Calculated properties

HSE06 with spin-orbit coupling predicts that OsAs$_{4}$ in P2$_{1}$/c has a band gap by HSE06 with spin-orbit coupling of 0.51 eV and an inversion energy by HSE06 (negative if inverted) of 0.72 eV.